First-principles data

Calculations on monoclinic InCrS2 in No. 8 with r²SCAN with spin–orbit coupling yield a magnetocrystalline anisotropy constant of 0.10 MJ/m³ and an E_MCA of 0.054 meV per magnetic atom.